First-principles data

HSE06 predicts that antifluorite Mg2Ge (Fm-3m) has a calculated direct gap Eg,dir of 1.790 eV. In experiments on it, the smallest direct gap is 1.64 eV.
r2SCAN+SOC gives CsHg (P-1) an electronic density of states near the Fermi level (within about 0.4 eV) of 0.702 states/eV per atom.
rev-vdW-DF2 predicts that neutral antisite niobium on the molybdenum sublattice (Nb_Mo) (site 1 of 5) in Nb3Mo5CN7 (Pm) (32-site supercell, all Δμ = 0 relative to the elemental phases) (remark: doubtful: it includes the strain energy of another functional's geometry) has a ΔEf of -1.4 eV.
DSH predicts that a neutral H interstitial in BeO (P63/m) (36-atom cell) has a calculated maximum gap around the Fermi energy of 7.190 eV, a calculated highest occupied to lowest unoccupied eigenvalue gap of 7.190 eV, a cell spin magnetic moment of 1 μB and a highest spin magnetic moment among all atomic sites of 0.383 μB. When undoped BeO (P63mc) is measured, the band gap is 10.6 eV.
HSE06 gives Fe3InPb2 (Cmmm) an electronic density of states near the Fermi level (within about 0.4 eV) of 0.369 states/eV per atom, a degree of spin polarisation around EF of -18.83 % and a highest spin magnetic moment among all atomic sites of 3.096 μB.
r2SCAN gives manganese at the nickel position (Mn_Ni) (4-fold site) in CaLa2Ni4Ga2 (C2/m) (site fraction 1/12) a substitution energy E_sub of 0.7 eV.
LAK predicts that Au4GeP10 (R3m) has an electronic density of states near the Fermi level (within about 0.4 eV) of 0.103 states/eV per atom.
r2SCAN predicts that a neutral Sc-on-Ag antisite (site 2 of 2) in Sc3PdAg3O8 (C2/m) (30-atom cell, from the pure elements) has a ΔEf of -5.6 eV.
LDA gives TiIr8 (I4/mmm) an electronic density of states near the Fermi level (within about 0.2 eV) of 1.020 states/eV per atom.
r2SCAN gives germanium at the aluminum position (Ge_Al) (site 2 of 3) in ordered Ga0.625Al0.375Sb (Cm) (site fraction 1/6) a unit-cell parameter a of 15.13 Å, a lattice parameter b of 8.735 Å, a lattice constant c of 7.536 Å, an average of the 4 shortest interatomic distances from the doping site of 2.709 Å and a relative change in volume per atom of 0.809 %.
mBEEF gives the (100) surface plane of Ca2MgPd2 (Immm) (slab thickness = 8.6 Å) an electronic density of states near the Fermi level (within about 0.2 eV) of 0.492 states/eV per atom.
PBEsol predicts that a neutral ruthenium vacancy (V_Ru) (site 1 of 4) in Nb3Ru7Ir2 (P-4m2) (48-atom supercell) has an electronic density of states near the Fermi level (within about 0.4 eV) of 0.970 states/eV per atom.
HISS gives a two-dimensional structure of WSnS4 (Pmmn) (3-layer) a calculated energy gap of 0.0 eV.
vdW-DF2 predicts that Mg4RhCu3 (P4/mmm) has an electronic density of states near the Fermi level (within about 0.4 eV) of 0.391 states/eV per atom.
HSE06 predicts that the (100) surface plane of MgLa2Y (C2/m) (slab thickness = 5.2 Å) (remark: doubtful: it includes the strain energy of another functional's geometry) has a specific surface energy of 0.8 J m-2.
HSE12 predicts that La4GeAs2 (I-42d) has an electronic density of states near the Fermi level (within about 0.4 eV) of 0.683 states/eV per atom.